DFT results

compound & system & theory & remark & 0/-1 trap level above the valence band edge of amorphous HfO$_{2}$ [eV] & trap depth below the conduction band of amorphous HfO$_{2}$, 0/-1 transition [eV] & 0/-1 trap level above the valence band edge of amorphous SiO$_{2}$ [eV] & trap depth below the conduction band of amorphous SiO$_{2}$, 0/-1 transition [eV] \\
\hline
interstitial H near the interface of amorphous HfO2 on amorphous SiO2 & 0.1 Å into the amorphous HfO2 from interface 1, bonded to 1 O at charge +1, bonded to 1 Si at charge -1 & DFT-HSE06 & one site in one model; a metastable level; includes a wider rearrangement of the stack; the H stays a proton, with its electrons on the stack's own atoms; not converged with the cell's size; this method missed its lab check & 2.15 & 3.40 & 2.98 & 4.49 \\